[DFT-HSE06] SrCu2O2 (I41/amd): mean atomic volume = 14.8 Å³/atom
[r2SCAN's bands fitted to HSE06's (with spin-orbit coupling)] GaPSZn (R3m), temperature: 600, bands: hse06, carriers: electrons, doping: 19: E_g used (HSE06+SOC) = 2.75 eV
[DFT-r2SCAN] La2Cu2Tl intermetallic (Cmmm): mean atomic volume = 24.7 Å³/atom
[DFT-r2SCAN] κ-BMo4Zr9: mean atomic volume = 19.8 Å³/atom
[DFT-r2SCAN] Ba2YAg5Se6 (C2/m): modulus of elasticity in shear = 20 GPa, Young's modulus E = 53 GPa
[DFT-r2SCAN] Ti2NbBi intermetallic (P42/mmc), (2 1 0)-oriented surface: vacuum work function = 3.90 eV
[DFT-PBEsol] epsilon-Au3In(1 0 0) surface: surface energy = 0.87 J/m^2
[r2SCANh] X2-O5Sc2Si: theoretical E_gap = 6.08 eV
[r2SCAN+U] AsMg2MnO6 (P1): density = 4.65 g/cm^3, energy above the convex hull of competing phases = 92 meV/atom
[DFT-r2SCAN] iron aluminum silicide (Fe8Al2Si) (C2/m): formation energy from the elements = -0.17 eV/atom
[r2SCAN+rVV10] Bi2ClNdO4 (P4/mmm): incompressibility = 79 GPa
[HSE06, of the electrons alone, at long wavelengths] strontium magnesium tungsten oxide (Sr2MgWO6) (I4/m): refractive index anisotropy (Δn) = 0.009, refr. index = 1.962